DFT results

Within r2SCAN, a Zn atom (bonded to 4 O; 3.89 Å from the defect) at an O vacancy (charge 0; the missing O was bonded to 2 In and 1 Ga; nearest metals In at 1.9 Å, In at 2.0 Å, Ga at 2.9 Å, Zn at 3.9 Å and Zn at 4.0 Å) in InGaZnO₄ in a low-density amorphous state at 5.53 g/cm³ (remark: not checked against measurements; a learned potential made the glass; with the core hole its sign may differ) is found to have an initial-state contribution to the Zn 1s binding energy shift from the average over Zn atoms in the defect-free film of -0.44 eV and a Zn 1s binding energy shift in the initial-state approximation, relative to the same atom without the defect of -0.13 eV.